First-principles data

InGaNAs (R3m), (11-20) surface, 7.4 Å film / PET-MAD-S 1.6 (machine-learned potential) / γ_surf -0.1 J/m²
(100) Co₂HfSi₂ surface (No. 139), 7.5-Å-thick slab / DFT-PBE / γ_surf 2.6 J/m²